Simulation summary

- Al at the Σ3 (112)[1-10] symmetric tilt grain boundary of bcc Mo, most stable site, one solute atom per 0.73 nm²: r2SCAN nearest Mo neighbor distance of the Al solute 2.70 angstrom, Al solute charge from Bader analysis 1.00 e, Voronoi volume of the Al solute 16.0 Å³
- Al at the Mo(110)/TiN(111) coincidence interface with Ti-terminated TiN, most stable site, one solute atom per 0.98 nm², matched at 14:13 surface cells, rotated by 0.8°, TiN strained by 0.2% and -2.7%: r2SCAN (remark: an idealized interface, with no sites tried inside the TiN) nearest Mo neighbor distance of the Al solute 2.70 angstrom, nearest Ti neighbor distance of the Al solute 2.75 angstrom, nearest N neighbor distance of the Al solute 3.57 angstrom, Al solute charge from Bader analysis 0.53 e, magnetic moment of the Al solute (Hirshfeld) 0.00 μ_B, Voronoi volume of the Al solute 16.3 Å³